* fluorinated monoclinic ZrO2(-111), with 18.0 F per nm², top Zr atom (originally bonded to already come out onto the surface, 6.4 Å from its site, and has 6 F) carrying 3 CH3 (the surface has 3 F fewer), in a rebuilt form of the surface, 1.33 nm² cell: r²SCAN+rVV10 (remark: the surface has many rebuilt forms, and lower ones may exist; the surface is metastable, as it has a lower form) Bader charge of the Zr atom 2.36 e, total Bader charge of the ligands -1.50 e, outward displacement of the Zr atom -0.12 Å, length of the Zr atom's shortest bond to the surface 2.27 Å, number of the Zr atom's remaining bonds to the surface 3
* rhombohedral YOF [R-3m], Zr on Y's site: r²SCAN (remark: may be far off, from a poor partition) Bader charge of the Zr atom (defect charge +1) 2.69 e, Bader charge of the Zr atom (defect charge 0) 2.29 e, Bader charge of the Zr atom (defect charge -2) 1.61 e
* β-phase ZrF₄(100) with a single added ZrF₄ unit, added Zr atom (originally bonded to 6 F) carrying 3 C2H5 (the surface has 3 F fewer), 1.54 nm² cell: r²SCAN+rVV10 Bader charge of the Zr atom 2.24 e, total Bader charge of the ligands -1.37 e, outward displacement of the Zr atom 0.92 Å, length of the Zr atom's shortest bond to the surface 2.20 Å, number of the Zr atom's remaining bonds to the surface 2
* surface-fluorinated monoclinic ZrO₂(1̄11) (F coverage: 18.0 atoms/nm²), top Zr atom (originally bonded to already come out onto the surface, 6.4 Å from its site, and has 6 F) carrying 1 THF, in a rebuilt form of the surface, 1.33 nm² cell: r²SCAN+rVV10 (remark: includes a rearrangement of the surface; the surface has many rebuilt forms, and lower ones may exist; the surface is metastable, as it has a lower form) Bader charge of the Zr atom 2.83 e, total Bader charge of the ligands 0.15 e, outward displacement of the Zr atom -0.39 Å, length of the Zr atom's shortest bond to the surface 2.08 Å, number of the Zr atom's remaining bonds to the surface 3
* MgZn7Se8 [F-43m], Zr on Mg's site, an ordered alloy: r²SCAN Bader charge of the Zr atom (defect charge +2) 2.00 e, Bader charge of the Zr atom (defect charge +1) 1.74 e, Bader charge of the Zr atom (defect charge 0) 1.42 e
* (100)-oriented β-ZrF₄ surface, top Zr atom (originally bonded to 6 F) carrying 4 Br (the surface has 4 F fewer), 1.54 nm² cell: r²SCAN+rVV10 (remark: a state may be metastable) Bader charge of the Zr atom 2.54 e, total Bader charge of the ligands -2.25 e, outward displacement of the Zr atom 0.12 Å, length of the Zr atom's shortest bond to the surface 2.04 Å, number of the Zr atom's remaining bonds to the surface 3
* α-AlF₃, zirconium atom occupying an aluminum lattice site (Zr_Al): r²SCAN (remark: may be far off, from a poor partition) Bader charge of the Zr atom (defect charge +1) 2.95 e, Bader charge of the Zr atom (defect charge 0) 2.37 e, Bader charge of the Zr atom (defect charge -1) 2.06 e
* Zr substituting for W adjacent to V_Se in free-standing monolayer 2H-WSe₂: HSE (remark: such sites, shapes and spins missed their lab check) Bader charge of the Zr atom (charge -1) 1.71 e, net spin moment (charge -2) 0.0 μB, distance from the Zr atom to its nearest neighbour, Se (charge -2) 2.63 Å, Bader charge of the Zr atom (charge -2) 1.72 e